Simulation summary

ZnSiO3 (zinc metasilicate) (space group R3c) by r²SCAN, for one domain at 0 K => size of the longitudinal piezoelectric coefficient d along c 12.8 pC/N
Cs5Ta2Nb3O10F10 (space group Cm) by r²SCAN, for one domain at 0 K => size of the longitudinal piezoelectric coefficient d along c 10.9 pC/N
WLiSbO6 (space group R3) by r²SCAN, for one domain at 0 K => size of the longitudinal piezoelectric coefficient d along c 2.9 pC/N
CaLiAsO4 (space group P31c) by r²SCAN, for one domain at 0 K => size of the longitudinal piezoelectric coefficient d along c 2.6 pC/N
Fe2BiSbO6 (space group R3) by r²SCAN+U, for one domain at 0 K => size of the longitudinal piezoelectric coefficient d along c 23.4 pC/N
SiO2 (silica) (space group I-43m) by r²SCAN, for one domain at 0 K => size of the longitudinal piezoelectric coefficient d along c 0.0 pC/N
CaTiO3 (calcium titanate) (space group R3c) by r²SCAN, for one domain at 0 K => size of the longitudinal piezoelectric coefficient d along c 30.0 pC/N
AlLaN2 (space group I-42d) by r²SCAN, for one domain at 0 K => size of the longitudinal piezoelectric coefficient d along c 0.0 pC/N
BaSO3 (barium sulfite) (space group R3m) by r²SCAN, for one domain at 0 K => size of the longitudinal piezoelectric coefficient d along c 35.3 pC/N
BaCdSiS4 (space group Ama2) by r²SCAN+rVV10, for one domain at 0 K => size of the longitudinal piezoelectric coefficient d along c 1.6 pC/N
Zn2SiO4 (space group Pmn21) by r²SCAN, for one domain at 0 K => size of the longitudinal piezoelectric coefficient d along c 7.6 pC/N
CuNaSiS3 (space group Cc) by r²SCAN, for one domain at 0 K => size of the longitudinal piezoelectric coefficient d along c 6.6 pC/N